Calculated properties

* HfV2F8 (space group C2/m): r2SCAN+U magnetization M 0.0 μB/atom
* CuZn2TeO6 (space group P2_1/c): DFT (r2SCAN) magnetization M 0.0 μB/atom
* PuBrF2 (space group Cmcm): DFT (r2SCAN) cell volume per atom 19 Å^3/atom
* HfTi6Sn6 (space group P6/mmm): DFT (r2SCAN) electronic DOS at the Fermi energy 0.48 per eV per atom